an Ir3Os3Re(0001) slab in P63/m was studied in r2SCAN, where its γ_surf equals 2.97 J/m^2.

Within optB86b-vdW, SrTe2Tl2 in P-3m1 is found to have an E_form of -0.84 eV per atom.

Within derived from a search for surface states (r2SCAN), AlInP2 in P-4m2 (remark: may differ on a face or cut of like energy) is found to have a bulk bandgap retention at the surface with a semilocal functional of 65 %.

Within r2SCAN+rVV10, cesium aluminum tungstate in P-3m1 is found to have an average volume per atom of 17.7 Å3/atom.

HfN4ScTi2 in C2/m was studied in r2SCAN, where its E_form equals -2.00 eV per atom.

Within r2SCAN+rVV10, Pt14Te25 in P3 is found to have a ρ_calc of 10.38 g cm⁻³, a decomposition energy ΔEd (compound minus competing phases) of 26 meV atom⁻¹, a cohesive energy (E_coh) of 4.20 eV per atom and an electronic density of states at the Fermi level N(EF) of 0.30 per eV per atom.

Within r2SCAN, UReB4 in P-6 is found to have an E_form of -0.43 eV per atom.

Within r2SCAN, Ca4NiP8Sn8 in R-3m is found to have an E_form of -0.52 eV per atom.

Within band alignment (HSE06, as a correction to r2SCAN+U), a MgNiO6ScTa(10-10) slab in R3 (against: GaAs) (remark: a learned potential puts a cut that couldn't be used 0.26 J/m² lower) is found to have an E_CBM − E_CBM(GaAs) at the HSE06 level of 1.73 eV, a HSE06 hole injection barrier from GaAs of 2.15 eV and a HSE06 barrier min(Φe, Φh) for injection from GaAs at the most stable surface of 1.73 eV.

Within r2SCAN, Ba16GdO40Sc15 in P1 is found to have a modulus of elasticity in shear of 46 GPa and an elastic modulus of 120 GPa.

Zr5Ge2Bi2 in Cmce was studied in r2SCAN, where its total magnetic moment per atom equals 0.00 μB/atom.

In15P16V in I-43m was studied in r2SCAN+rVV10 (remark: the magnetic order is undecided), where its total magnetic moment per atom equals 0.06 μB/atom.